At the rev-vdW-DF2 on r²SCAN+rVV10 geometries level, single Pb adatom on a free-standing pristine 1T-HfSe2 monolayer (remark: not checked against measurements; may not be converged; assumes that the spin changes freely) shows an energy barrier for passing through the monolayer from the landing site of 3.77 eV.

According to HSE06 ΔSCF on r²SCAN geometries, an O atom (neighbours Zn at 2.02 Å (which has 4 O), In at 2.15 Å (5 O), In at 2.17 Å (5 O), In at 2.22 Å (6 O); H at 2.26 Å; 2.26 Å from the defect) at interstitial H (charge -1; as H on metal; nearest metals In at 1.7 Å, In at 2.2 Å, Zn at 2.3 Å, Zn at 3.4 Å and In at 3.5 Å) in amorphous 10:1:1 indium-gallium-zinc oxide (remark: not checked against measurements; a learned potential made the glass; usually not the lowest form at this charge; includes a lasting rearrangement of the glass; without the cell's charged background, about 0.2 eV higher per unit of positive charge) has a XPS chemical shift ΔE_b of the O 1s level relative to its mean in the defect-free film of 0.52 eV.

At the r²SCAN level, an O atom (bonded to 1 In and 3 Ga; 3.65 Å from the defect) at an O vacancy holding one H (charge +1; as H on metal; the missing O was bonded to 1 In, 1 Ga and 2 Zn; nearest metals Zn at 1.7 Å, Zn at 1.9 Å, Ga at 2.2 Å, In at 2.5 Å and Zn at 3.1 Å) in low-density amorphous InGaZnO4 (4.75 g/cm³) (remark: such values missed their lab check; a learned potential made the glass) shows an oxygen-17 quadrupolar coupling C_Q of 3.56 MHz and a quadrupolar asymmetry parameter η_Q of 0.19.

At the HSE level, missing O atom with H added, near the boundary of amorphous Al2O3 on amorphous InGa3Zn2O8 (at a depth of 1.2 Å in amorphous Al2O3 from interface 1) (remark: one site in one model; this method missed its lab check) shows a 69Ga isotropic hyperfine interaction at the main spin-bearing atom, charge state 0 of 2060.0 MHz.

At the optB88-vdW//r²SCAN+rVV10 level, the reaction HfCl4 → HfCl3* + Cl* at a full inhibitor layer of 3-hexyne (bound by hexyne + H* → C6H11*; 2.8 per nm²), less one molecule per cell, on Cu2O(100) with 5.6 bridging OH/nm² (model of native copper oxide) (surface cell area 1.43 nm²) (remark: not checked against measurements; from a constrained structure, not a true saddle) shows a ΔE_TS (vs. separated reactants) of -1.11 eV, a barrier height measured from the adsorbed state of 0.11 eV and a transition-state destabilization by the inhibitor (positive if raised), inhibited minus uninhibited surface at their respective best sites of -0.12 eV.

According to r²SCAN+rVV10, the reaction Si-N + NH3 → Si-NH2 + H-N of one molecule with one Si-N bond in hydrogenated amorphous silicon carbonitride (a-SiCN:H, 39 at.% H, Si36N22C28H54 cell) (at one 1.77 Å bond picked for a low transition state, with the attacked Si bonded to 3 N and 1 C, and the leaving N to 3 Si at angles of 118° and 122° to the bond, with the molecule beside it, before it reacts) (remark: the glass is a bond-switching model) has a Bader charge on the attacked Si atom of 3.03 e, an AIM charge on the departing nitrogen atom of -2.31 e, a partial charge (Bader) on the molecule's N of -1.19 e and a q_Bader(transferred H) of 0.39 e.

According to a collision-limit estimate on ωB97M(2)//PBE0-D3(BJ), the gas-phase reaction SiMe3(OCH2CF3) → SiMe3 + OCH2CF3 (remark: not checked against measurements) has a log10 of an upper bound on the high-pressure rate constant in s⁻¹ at 200 °C of -36.0, a log10 of an upper bound on the high-pressure rate constant in s⁻¹ at 300 °C of -26.2 and a log10 of an upper bound on the high-pressure rate constant in s⁻¹ at 400 °C of -19.4.

At the ωB97M-V//r²SCAN+rVV10 level, the ligand transfer F* + TiCl4 → Cl* + TiFCl3, which hands Cl to a top Al atom (originally bonded to 3 O and 3 F) on fluorinated α-Al2O3(0001) with 15.3 F/nm² (1.37 nm² supercell) (remark: r2SCAN+rVV10 missed its lab check on barriers; a surface atom is also pulled from its site) shows a barrier height measured from the adsorbed state of 2.43 eV, an apparent activation barrier relative to the separated reactants of 2.06 eV and a reverse barrier height referenced to the adsorbed products of 0.74 eV.

According to r²SCAN+rVV10//rev-vdW-DF2, the surface step RhF6* + Zn* → RhF5* + ZnF* on the (111) face of rhodium (remark: this method puts whole depositions too far uphill; the energy of spin polarization is rev-vdW-DF2's; the slab's lower magnetic state isn't used) has a reaction energy relative to isolated adsorbed species, without coadsorbate interactions of -2.17 eV.

According to ωB97M-V//ωB97X-D3(BJ), gaseous Rh(dmae)2⁻ (anion of: bis(2-dimethylaminoethoxo)rhodium) has a ground-state spin multiplicity (2S + 1) of 1.

According to transition-state theory on r²SCAN+rVV10, pentakis(dimethylamido)tantalum adsorbed on a full inhibitor layer of bis(dimethylamino)dimethylsilane (bound by SiMe2(NMe2)2 + H* → SiC4H12N* + C2H7N; 2.1 per nm²), less one molecule per cell, on amorphous SiO2 with 4.1 OH per 100 Å² of surface (surface cell area 1.45 nm²) (remark: not checked against measurements; one patch of a glass that a learned potential made; the reference layer relaxed to a lower form; the slab has a lower form; with estimated vibrations) has an activation energy of non-dissociative desorption at 250 °C (Arrhenius) of 0.73 eV, a log10 of the prefactor of molecular desorption in s⁻¹ at 250 °C of 19.6, a log10 of the molecular desorption rate constant in s⁻¹ at 150 °C of 10.9 and a log10 of the molecular desorption rate constant in s⁻¹ at 250 °C of 12.6.

At the B2GP-PLYP-D3(BJ)//ωB97X-D3(BJ) level, the gas-phase dissociative electron attachment e⁻ + ZnH(NEtMe) → ZnH + NEtMe⁻ (remark: not checked against measurements) shows a thermochemical reaction threshold ΔE(0 K) of 2.47 eV.